Calculations on rock-salt InN [Fm-3m] (-2.4% biaxial strain in the (110) plane) with DFT (r2SCAN) yield a lowest Γ-point phonon frequency excluding acoustic modes (imaginary reported as negative) of 286.0 1/cm.
Calculations on trigonal Y₃As₂Bi [P3̄m1] with DFT (PBEsol) yield an average volume per atom of 25.7 Å³/atom.